With PBEsol+D3(BJ), we obtain for the hcp Cu(10-11) surface (5.9 Å slab) a density of states within about 0.2 eV of the Fermi energy of 0.359 states/eV per atom.
Calculations on the Cu3Au-type HfRh3(111) surface (4.5 Å slab) with DFT-PBEsol yield a density of states within about 0.2 eV of the Fermi energy of 1.141 states/eV per atom.